Computed values

* Ba1 O6 Sr1 Zr2 (space group Fm-3m), (100) slab: r²SCAN+rVV10 γ_surf 1.34 J m-2
* Cu1 S2 Y1 (space group Pnma): r²SCAN+rVV10 formation energy per atom -1.61 eV/atom
* GaN: GaN with 1 C, 1 O and 1 H added, and 2 Ga and 1 N removed, structure f29b28: our DFT code (PBEsol) energy relative to the starting structure -14.81 eV
* Ni1 Ra1 Si1 (space group P4/nmm): r2SCAN density 6.04 g/cm³, energy above the lowest-energy combination of other phases 21 meV atom⁻¹, cohesion energy 4.01 eV/atom, DOS at the Fermi level 0.52 per eV per atom
* NV⁻ center in 3C-SiC with C at a back site under (−1.3, −2, 0)% strain: r²SCAN hyperfine tensor anisotropic component b of the hyperfine interaction with ¹³C at C1 31.8 MHz
* Ca1 Ir1 Th1 (space group F-43m), (111) slab: r²SCAN+rVV10 γ_surf 0.88 J m-2
* Cu: the Cu(111) surface with 3 O and 3 H added, structure 906ac7: our DFT code (PBEsol) energy relative to the starting structure -0.42 eV
* Ge, doped with 10^19.8 cm⁻³ Ga, grown at 700 °C: VASP (PBEsol with hybrid band edges) decimal logarithm of the hole number density per cubic centimetre 19.80, log₁₀ solid solubility (cm⁻³) 20.49, supersaturation (μ − μ_sat) -0.393 eV
* MoSe2, doped with 10^17.5 cm⁻³ As, grown at 1025 °C with anion share 0.35: our DFT code (r²SCAN) decimal logarithm of the hole number density per cubic centimetre 17.25, acceptor level measured from the valence-band edge 0.103 eV, log₁₀ solid solubility (cm⁻³) 19.99, supersaturation (μ − μ_sat) -0.844 eV
* Cd1 F6 Sn1 (space group R-3): r2SCAN net magnetization 0.00 Bohr magnetons per atom
* Ge2 In1 La2 Pt2 Sn1 (space group Immm), (105) slab: RPBE hydrogen adsorption energy calculated with the RPBE functional -0.02 eV, DFT-RPBE CH3 adsorption energy 0.73 eV, energy of adsorption of H minus that of CH3 using the Hammer–Hansen–Nørskov revised PBE (RPBE) functional -0.75 eV
* Ca2 Fe1 I1 O3 (space group P4/nmm): r²SCAN+U+rVV10 volume 16.8 Å^3/atom
* Pt1 Ra1 Si1 (space group P21/c): r2SCAN volume 27.3 Å^3/atom
* Ca4 Cu3 Si3 (space group P21/m), (100) slab: r2SCAN γ_surf 0.48 J m-2
* Ac1 O4 Rb1 Ti1 (space group P4/nmm): DD-r²SCANH with spin-orbit coupling excess of the smallest direct bandgap over the fundamental bandgap at the DD-r2SCANH level 0.04 eV
* Lu1 Nb1 O6 Pb2 (space group R3): HSE06 computed Eg 4.04 eV